{"formula": "Al2WTi4C3", "sg": "R3m", "case": "point defect W_Al⁰ (next to 6 Al and 6 Ti), supercell of 40 atoms", "xc": "DFT-r2SCAN", "DOS within ~0.4 eV of E_F [states/eV per atom]": 0.413}
{"formula": "Ga2PSb", "sg": "P1", "case": "point defect In_Ga (site 4 of 6), substituted fraction x = 1/12", "xc": "optB88-vdW", "computed occupied-unoccupied gap [eV]": 0.086}